Calculated properties

BEEF-vdW on rev-vdW-DF2 geometries predicts that an ordered monolayer of the carboxylic acid C12H24O2 (R-COOH → RCOO* + ½ H2, R = undecyl) on clean Ta(110) single-crystal surface (coverage 4.35 molecules nm⁻², 1 per surface cell) (remark: not checked against measurements; a carboxylate has bent over, and binds through its carbon too) has a reaction energy per molecule (from the uncoated surface and the gas, negative if favourable) of -3.52 eV.

HSE06 gives In on Hf's site next to Ti on Hf's site in monoclinic HfO2 in P21/c (charge 0, spin 1/2, about C1 symmetry, nucleus: Ti with 7 O at 1.89 to 2.27 Å, part of the defect, 2.05 Å from the atom with the most spin) (remark: transition-metal guests' couplings missed their lab check; a lower, rearranged state exists; much of the isotropic part may be the PAW potential's error; the orbital term is left out, and may be large) a principal ⁴⁷Ti hyperfine value (smallest in size) of 3.02 MHz, a principal ⁴⁷Ti hyperfine value (middle in size) of 3.68 MHz, a principal ⁴⁷Ti hyperfine value (largest in size) of 3.87 MHz and a core-polarization part of the isotropic ⁴⁷Ti hyperfine coupling of -1.83 MHz.

r2SCAN predicts that hydrogen in an interstitial position adjacent to oxygen incorporated on the nitrogen sublattice in 2H-aluminium nitride (spin magnetic moments of 0 and 1 μB in charge states +2 and +1, respectively, metastable in charge state +2) (remark: one charge is never the lowest (negative U); the pair isn't bound at some charges; one vibration describes it poorly; such values missed their lab check) has a Huang Rhys factor (charge +2, from the geometry of charge +1) of 19, an effective phonon energy (charge +2, along the +2/+1 configuration coordinate) of 182 meV and an effective phonon energy (charge +1, along the +2/+1 configuration coordinate) of 68 meV.

r²SCAN + defect scattering theory gives an aluminum vacancy adjacent to nitrogen in an interstitial position in titanium trialuminide in I4/mmm (Al vacancy on the 4d site, D0_22 structure) (remark: not checked against measurements) a residual resistivity in the dilute limit (averaged over directions) of 25.0 μΩ cm per at.%, a residual resistivity in the dilute limit (along a) of 25.0 μΩ cm per at.% and a residual resistivity in the dilute limit (along c) of 25.0 μΩ cm per at.%.

ωB97M-V/SMD//B3LYP-D4 gives the oxidation of the Ge-Ge bond in the Ge(GeH$_{3}$)$_{3}$-GeH$_{3}$ cluster (a model for germanium) by H$_{2}$O$_{2}$ in the presence of HF in aqueous medium (microsolvated by 3 additional waters, 1 M etchant with its components preassociated, oxidation in a single step) (remark: this method missed its lab check) a Gibbs energy of the reactant complex relative to the separated reactants (25 °C) of 23.5 kJ/mol and a Gibbs energy of the product complex relative to the separated reactants (25 °C) of -325.2 kJ/mol.

r²SCAN+rVV10 predicts that polar orthorhombic (Pca21) HfO2 with Ca on 3.12% of the cation sites, compensating vacancies on 1.56% of the O sites and uncompensated vacancies on 3.12% of the O sites (stress-free, one quasi-random Hf31CaO61 cell, uniform polarization reversal with the polar and spacer layers swapping roles) (remark: not checked against measurements) has a switching barrier of 69.6 meV per formula unit, an energy of the reversed state relative to the start, with the dopants left in place of 32.8 meV per formula unit and a spontaneous polarization (half the charge switched along c) of 50.5 μC/cm².

LAK on r²SCAN geometries gives a Zn atom (bonded to 5 O; 3.98 Å from the defect) at an O vacancy with one H 2.2 Å away (charge -1; as H on metal; the missing O was bonded to 1 In and 3 Zn; the metals nearest to the vacant site are Zn at 1.6 Å, In at 1.9 Å, Zn at 2.1 Å, Zn at 2.2 Å and Zn at 3.2 Å) in amorphous In-Zn oxide (In:Zn = 1:3) (remark: such values missed their lab check; a learned potential made the glass; the structure isn't a minimum in HSE06; it may ionize in a larger cell; metals trap two of the electrons, and in HSE06 such forms are almost never as stable as charge +1) a quadrupole coupling C_Q of ⁶⁷Zn of 17.7 MHz.

r2SCAN gives diffusion of the pair of substitutional Mo and a vacancy on Al sites along the Σ5 (210)[001] symmetric tilt grain boundary in L12 Al3Sc (remark: not checked against measurements) a segregation energy from the same defect in bulk Al3Sc (negative if bound) of -1.35 eV.

r²SCAN+rVV10 predicts that the band of the Ga-N stretch of NH bonded to Ga and Si (mixed with the Si-N stretch of NH bonded to Ga and Si; one mode per cell) at the reacting site after the step N-H* + SiMe3(NMe2) → N-SiMe3* + HNMe2 on GaN(10$\bar{1}$0) passivated with one NH$_{2}$ group on every outermost Ga and one H atom on every outermost N (1.0 nm² per periodic cell) (remark: not checked against measurements; the product may have lower forms) has an infrared intensity (per cell, field normal to the surface) of 1.6 km/mol.

ωB97M-V/SMD//B3LYP-D4 predicts that the aqueous cleavage of the Si-N bond of Si(NHSiH$_{3}$)$_{2}$(NH$_{2}$)-NH$_{2}$ (a cluster model of silicon nitride) by the HO$_{2}$⁻ anion with its O-O bond intact (with 3 extra explicit water molecules and 1 M etchant, via an associative route) (remark: this method missed its lab check; ωB97M-V's Si-N barriers are far below those from measured etch rates) has a gas-phase electronic part of the Gibbs energy barrier at 25 °C of -68.2 kJ/mol, a continuum solvation part of the Gibbs energy barrier at 25 °C of 41.2 kJ/mol, a zero-point part of the Gibbs energy barrier at 25 °C of 10.1 kJ/mol, a thermal enthalpy part of the Gibbs energy barrier at 25 °C of -0.9 kJ/mol and an entropic (-TΔS) part of the Gibbs energy barrier at 25 °C of 54.8 kJ/mol.

r2SCAN gives Si on La's site next to interstitial H in hexagonal La2O3 in P-3m1 (charge +2, C1 but nearly Cs symmetry, local vibrational mode: the 3rd highest of 7) (remark: its lab check passed, but had no case like this; may depend on the cell's size and k-points) an isotope shift of the harmonic wavenumber (D in place of the defect's H) of -6.7 cm-1, a harmonic H/D wavenumber ratio (D in place of the defect's H) of 1.008 and an isotope shift of the harmonic wavenumber (³⁰Si in place of ²⁸Si at the defect's Si) of -13.1 cm-1.

binary-encounter-Bethe (BEB) theory on Hartree-Fock orbitals with an ωB97M-V threshold predicts that gaseous InHCl (name: chlorohydridoindium) (remark: this method missed its lab check) has a peak total electron-impact ionization cross section of 7.85 Å².